* triclinic IrNiLa₂O₆ (P-1, No. 2): r²SCAN+U electrons per atom (filled shells, Ir 5d) 6.7, band centre from the valence band top (filled shells, Ir 5d) -3.53 eV, electrons per atom (filled shells, O 2p) 4.9, band centre from the valence band top (filled shells, O 2p) -3.89 eV